the isolated neutral Cl–Rb diatomic system (lowest unrestricted SCF solution located) was studied in scalar-relativistic r2SCAN, where its net number of unpaired spins (1.8 Å apart) equals 0.00, its net number of unpaired spins (2 Å apart) equals 0.00 and its net number of unpaired spins (2.2 Å apart) equals 0.00.
the polar dissociation of an isolated TiCl(NH$_2$) molecule to TiCl⁺ and NH$_2$⁻ by electron impact was studied in ωB97M-V//ωB97X-D3(BJ) (remark: not checked against measurements), where its thermochemical threshold energy at 0 K equals 10.27 eV.
One impact of a neutral 8 eV He atom on bare W(100) surface (incident along the normal, on a line that passes 1.46 Å from W at the top and 1.59 Å from W at the top, slab at 0 K, at the moment of the greatest force on the projectile) was studied in r2SCAN+rVV10 on r2SCAN geometries (remark: not checked against measurements; one trajectory, not a mean), where its potential energy (relative to the slab at rest and the projectile far away) equals 6.28 eV.
adsorbed CH$_2$C(O)O on Co(0001) was studied in rev-vdW-DF2, where its shortest bond from adsorbate C to surface Co equals 2.04 Å, its shortest bond from adsorbate O to surface Co equals 2.01 Å, its longest C-H bond length within the adsorbate equals 1.11 Å, its C-C bond length within the adsorbate equals 1.46 Å and its longest C-O bond length within the adsorbate equals 1.35 Å.
Within r2SCAN+rVV10//rev-vdW-DF2, the reaction Ta(CH3O)(NH)* → Ta(CH3OH)N* on N-terminated ε-TaN(10-11) (remark: this method puts whole depositions too far uphill) is found to have a reaction energy (each species adsorbed separately) of 1.33 eV.
Mn at the Cu(111)/TaN(0001) coincidence interface with N-terminated WC-type TaN (0.66 nm² of interface per solute atom, surface cell ratio 4:3, relative rotation 30°, residual TaN strain -0.6% / -0.6%) was studied in RPBE (remark: the same calculation in r2SCAN missed its lab check; an idealized interface, with no sites tried inside the TaN; the fracture surfaces are metastable), where its Rice-Wang change in the work of separation per solute atom (negative if embrittling) (solute on the TaN fracture surface) equals -0.22 eV.
Within r2SCAN on r2SCAN+rVV10 geometries, a t-ZrO$_2$ (101) slab in vacuum (P42/nmc, 6 cation layers) (indexed on a 3.6 × 3.6 × 5.2 Å cell, bare, doped with 1 Al for Zr and 1 interstitial H per 45 Å² cell, dopants in the second cation layer) (remark: the same calculation in r2SCAN+rVV10 missed its lab check; the doped film is only metastable with the dopants in the middle) is found to have a segregation energy from the film's middle (negative if favorable) of -0.549 eV per Al.
Within HSE06-D3//r2SCAN+rVV10, methyl alcohol adsorbed on a bare (111)-oriented Cu$_2$O substrate (adsorbed without dissociation, 0.81/nm²) is found to have an adsorption energy (negative if bound) of -1.26 eV.
Within HSE06+D3(BJ)//r2SCAN+rVV10, a 4-atom In cluster on bare monoclinic HfO2(-111) (unreacted with the surface) (remark: the same calculation in r2SCAN+rVV10 missed its lab check) is found to have an energy of the heaped or upright form less the flat-lying form of 0.37 eV.
Within r2SCAN+rVV10, Ti-doped monoclinic HfO$_2$ (P21/c) with 6.25% of cation sites substituted (ε$_{xx}$ = ε$_{yy}$ = -1% referred to the polar phase's (001) plane, this phase's own lowest-energy orientation, one SQS realization, Hf$_{30}$Ti$_2$O$_{64}$) is found to have an effective coordination number of Ti of 5.9, a mean bond length of Ti of 2.009 Å, an effective coordination number of Hf of 6.7, a mean bond length of Hf of 2.115 Å, an effective coordination number of O of 3.4 and a mean bond length of O of 2.108 Å.
An N atom (in C9H17HfN2O3; bonded to 2 C and Hf; accepting an H bond from O; one of 2 alike) of the adsorbed product of the step O-Hf(C5H5)(NMe2)2* + O3 → O-Hf(C5H5)(NMe2)(NMeCH2-OOOH)* (earlier: HfCp(NMe2)3 binds at O-H and loses NMe2 as HNMe2) on OH-terminated α-cristobalite SiO$_2$(101) bearing 4.9 single Si–OH groups per square nanometer (areal coverage of 0.61 per square nanometer) was studied in PBEsol ΔSCF on r2SCAN+rVV10 geometries (remark: not checked against measurements; the product may have lower forms), where its core-level N 1s binding-energy shift (relative to N bonded to 2 C and Hf in gaseous HfCp(NMe2)3) equals 0.64 eV.
Within ωB97X-D3(BJ), the gas-phase reaction CH3CH2SH + cyclo[OSiH2OSiH2OSiH2OSiH2] → CH3CH2SSiH2OSiH2OSiH2OSiH2OH (second reactant: a molecular model of a siloxane ring of four Si; surface modeled: silica) is found to have a H-S distance (reacting bond in the first reactant) of 1.34 Å, a H-S Mayer bond order (reacting bond in the first reactant) of 0.97, a Si-O distance (reacting bond in the second reactant) of 1.63 Å, a Si-O Mayer bond order (reacting bond in the second reactant) of 1.12 and a Hirshfeld charge on the Si at the reaction site in the second reactant of 0.5 e.
Within RPBE//rev-vdW-DF2, the reaction Al(CH3CH(CH2)CH3)2(CH3)* → Al(CH3CH(CH2)CH3)2* + CH3* on Al-terminated γ-TiAl(110) (remark: the reactant is unbound in this method, so this means little) is found to have an activation barrier from the adsorbed reactant of 0.01 eV.
the electron-attachment-induced cleavage of vapor-phase IrO$_2$I into neutral IrOI and the atomic oxygen anion was studied in PBE0-D3(BJ)//ωB97X-D3(BJ) (remark: not checked against measurements; includes a large, rough spin-orbit shift; a ground state's spin is unsure), where its thermochemical threshold energy at 0 K equals 3.73 eV.
Al(Me-amd) adsorbed on Ir(111) (Me-amd: N,N'-dimethylacetamidinate) was studied in RPBE//rev-vdW-DF2 (remark: the same calculation in rev-vdW-DF2 missed its lab check), where its formation energy (against Al(s), CH4(g), NH3(g) and H2(g)) equals 2.72 eV.
Within a collision-limit estimate on ωB97M-V//PBE0-D3(BJ), the gas-phase reaction Bi(NH2)3 → Bi(NH2)2 + NH2 (remark: not checked against measurements) is found to have a log10 of an upper bound on the high-pressure rate constant in s⁻¹ (200 °C) of -8.2, a log10 of an upper bound on the high-pressure rate constant in s⁻¹ (300 °C) of -3.6 and a log10 of an upper bound on the high-pressure rate constant in s⁻¹ (400 °C) of -0.3.
The reaction RuCpEt(CO)2 → C9H9O2Ru* + H* (by C-H scission; RuCpEt(CO)2 = dicarbonyl(cyclopentadienyl)(ethyl)ruthenium) at a full inhibitor layer of acetic acid (bound by AcOH → C2H3O2* + ½ H2; 7.6 per nm²) on bare Ru(0001) surface (1.57 nm² supercell, gas pressure 10 Pa) was studied in transition-state theory on optB88-vdW//r2SCAN+rVV10 (remark: not checked against measurements; from a constrained structure, not a true saddle; the final products' energy is unknown; the inhibitors move aside, over an unknown barrier; with estimated vibrations), where its log10 of the net rate per site in s⁻¹, ignoring competing reactions (150 °C) equals -41.0, its log10 of the net rate per site in s⁻¹, ignoring competing reactions (250 °C) equals -33.8 and its log10 of the net rate per site in s⁻¹, ignoring competing reactions (350 °C) equals -28.8.
L10 PtZn in P4/mmm (at the r2SCAN equilibrium geometry) was studied in r2SCAN+SOC + Boltzmann transport with a constant mean free path (remark: the same calculation in r2SCAN missed its lab check), where its ordinary weak-field Hall coefficient at 295 K (negative if electron-like) (field along a) equals -0.241 ×10⁻¹⁰ m³/C, its ordinary weak-field Hall coefficient at 295 K (negative if electron-like) (field along c) equals 3.87 ×10⁻¹⁰ m³/C and its ordinary weak-field Hall coefficient at 295 K (negative if electron-like) (averaged over directions) equals 1.13 ×10⁻¹⁰ m³/C.
Within r2SCAN-D4/SMD//B3LYP-D4, Si–N bond rupture upon H$_3$PO$_4$ attack on the silicon nitride model compound Si(NH$_2$)$_2$F-NHSiH$_3$ in aqueous media (no further explicit waters, etchant at 1 mol/L, an alternative to the lowest path found, associative path) (remark: this method missed its lab check; ωB97M-V's Si-N barriers are far below those from measured etch rates) is found to have a Gibbs energy barrier at 25 °C (largest rise from the reactants or any minimum reached first) of 48.9 kJ/mol.
A $\mathrm{Cr_{Si}}$ center in β-Si$_3$N$_4$ in P6$_3$/m (spin magnetic moments of 2 and 3 μB in charge states 0 and -1, respectively) was studied in r²SCAN (remark: such barriers missed their lab check, and real ones can be far lower), where its Marcus capture barrier (electron capture at charge 0) equals 1.15 eV, its classical capture barrier from the configuration-coordinate curves (hole capture at charge -1) equals 0.75 eV and its Marcus capture barrier (hole capture at charge -1) equals 0.69 eV.
oxygen transfer from adsorbed MoO$_2$ to the Si-terminated (10$\bar{1}$1) surface of hexagonal MoSi$_2$ to form adsorbed MoO was studied in rev-vdW-DF2 (remark: this method puts whole depositions too far uphill), where its reaction energy (each species adsorbed separately) equals 0.34 eV.
Within ωB97M-V//ωB97X-D3(BJ), gaseous In(OH)3 (name: trihydroxoindium) is found to have a change in the cation's energy on relaxing from the neutral's geometry of -1.08 eV and a change in the anion's energy on relaxing from the neutral's geometry of -0.91 eV.
an isolated pair of neutral Sr and Ru atoms (lowest electronic state found, spin-unrestricted) was studied in scalar-relativistic r2SCAN (remark: spin-contaminated, so the true ground state's may differ), where its net number of unpaired spins (0.45 Å apart) equals 0.00, its net number of unpaired spins (0.5 Å apart) equals 0.00 and its net number of unpaired spins (0.6 Å apart) equals 0.00.
Within r2SCAN+rVV10, a free-standing (100) film of 6 cation layers cut from antipolar orthorhombic (Pbca) ZrO2 (indexed on a 10.1 × 5.3 × 5.1 Å cell, with 2 H2O taken up on each face per 27 Å² cell) (remark: this method missed its lab check) is found to have a surface energy (mean of both faces, relative to the crystal and free H2O at 0 K) of -0.09 J/m² and an energy change from the bare film (per H2O taken up, negative if favorable) of -1.844 eV.